crystal	space group	method	result
Cd3Hg2S4Te	Imm2	HSE06	lattice parameter along the a axis 4.279 Å; lattice constant b 4.286 Å; c-axis length 29.96 Å; mass per unit volume 6.008 g cm⁻³; mean distance to the closest neighbouring atom 2.591 Å
Sb₈Se₉	R3̄m	rev-vdW-DF2	lowest zone-center optical phonon frequency (negative if imaginary) 17.92 cm^-1